r2SCAN+rVV10 gives C20H16Br2CuN8S2 (P-1, no. 2) a magnitude of the S quadrupole coupling constant of 31.6 MHz, a highest nuclear quadrupole resonance frequency of sulfur of 17.7 MHz, a V_zz(Br) of 29.4 ×10²¹ V/m², an EFG asymmetry parameter η at the Br site of 0.43, a magnitude of the Br quadrupole coupling constant of 219 MHz and a highest nuclear quadrupole resonance frequency of bromine of 113 MHz. r2SCAN+rVV10 predicts that Rb2K3InBr6 (C2/m, no. 12) has a magnitude of the In quadrupole coupling constant of 10.7 MHz and a highest nuclear quadrupole resonance frequency of indium of 1.78 MHz. r2SCAN predicts that K2MgPt2O6 (C2/m, no. 12) has a magnitude of the Mg quadrupole coupling constant of 6.95 MHz and a highest nuclear quadrupole resonance frequency of magnesium of 2.09 MHz. r2SCAN predicts that TaZn2In (P4/mmm, no. 123) has a magnitude of the Zn quadrupole coupling constant of 19.1 MHz, a highest nuclear quadrupole resonance frequency of zinc of 5.70 MHz, a V_zz(In) of 16.1 ×10²¹ V/m², an EFG asymmetry parameter η at the In site of 0.00, a magnitude of the In quadrupole coupling constant of 301 MHz and a highest nuclear quadrupole resonance frequency of indium of 50.1 MHz. r2SCAN gives LaNiAgGa2 (P4/nmm, no. 129) a magnitude of the Ni quadrupole coupling constant of 3.53 MHz, a highest nuclear quadrupole resonance frequency of nickel of 1.77 MHz, a V_zz(Ag) of -2.56 ×10²¹ V/m² and an EFG asymmetry parameter η at the Ag site of 0.00. r2SCAN predicts that Ti4Pd4Au (I4/mmm, no. 139) has a magnitude of the Pd quadrupole coupling constant of 51.8 MHz and a highest nuclear quadrupole resonance frequency of palladium of 15.2 MHz. r2SCAN predicts that Zr5Zn2Sb (I4/mcm, no. 140) has a magnitude of the Sb quadrupole coupling constant of 63.3 MHz and a highest nuclear quadrupole resonance frequency of antimony of 19.0 MHz. r2SCAN+rVV10 predicts that SrGeBi (Cmcm, no. 63) has a magnitude of the Ge quadrupole coupling constant of 52.8 MHz, a highest nuclear quadrupole resonance frequency of germanium of 8.41 MHz, a V_zz(Bi) of -37.1 ×10²¹ V/m², an EFG asymmetry parameter η at the Bi site of 0.36, a magnitude of the Bi quadrupole coupling constant of 379 MHz and a highest nuclear quadrupole resonance frequency of bismuth of 62.4 MHz. r2SCAN+rVV10 gives BaSrCu2 (P-6m2, no. 187) a magnitude of the Sr quadrupole coupling constant of 4.32 MHz and a highest nuclear quadrupole resonance frequency of strontium of 0.719 MHz. r2SCAN gives Ti3Ni (Pm-3n, no. 223) a magnitude of the Ni quadrupole coupling constant of 0.686 MHz and a highest nuclear quadrupole resonance frequency of nickel of 0.365 MHz. r2SCAN gives Ti2Zn2Al7 (C2/m, no. 12) a magnitude of the Zn quadrupole coupling constant of 16.6 MHz and a highest nuclear quadrupole resonance frequency of zinc of 4.47 MHz. r2SCAN predicts that La2Ni4GaSi (P-3m1, no. 164) has a magnitude of the Ga quadrupole coupling constant of 40.2 MHz, a highest nuclear quadrupole resonance frequency of gallium of 20.1 MHz, a V_zz(Si) of 3.12 ×10²¹ V/m² and an EFG asymmetry parameter η at the Si site of 0.00.